## V3Mn in R-3m, rhombohedral, j: 1.0, double counting: fixed, bands: pbesol, kelvin: 600
PBEsol+DMFT at 600 K with J = 1 eV and a fixed double counting results
magnetic ions' share of the states at the poorer edge of the gap by DMFT, taken as 0 if there is no gap or a wide band sets it: 0.00 %